DFT results

Within scalar-relativistic CCSD(T), the isolated neutral Kr–Pb diatomic system (lowest electronic state found, classical scattering by the repulsive part of the potential, by centre-of-mass energy) (remark: not checked against measurements) is found to have a diffusion cross-section Q⁽¹⁾ at E = 100 eV of 5.65 Å², a diffusion cross-section Q⁽¹⁾ at E = 300 eV of 3.53 Å², a diffusion cross-section Q⁽¹⁾ at E = 1000 eV of 2.00 Å² and a diffusion cross-section Q⁽¹⁾ at E = 3000 eV of 1.09 Å².
An O atom (bonded to 2 In, 1 Ga and 1 Zn; 2.49 Å from the defect) at an O vacancy holding two H (charge +2; as one H on metal and a hydroxyl; the missing O was bonded to 2 In and 1 Ga; nearest metals Ga at 1.7 Å, In at 2.0 Å, In at 2.4 Å, Ga at 3.3 Å and Zn at 3.8 Å) in amorphous InGaZnO4 of low density (4.75 g/cm³) was studied in DFT-r2SCAN (remark: not checked against measurements; a learned potential made the glass; without the cell's charged background, about 0.2 eV higher per unit of positive charge; with the core hole its sign may differ), where its O 1s binding energy shift in the initial-state approximation, relative to the O mean in the pristine film equals 0.84 eV and its O 1s BE shift (initial state only, same atom, defective minus pristine) equals 0.72 eV.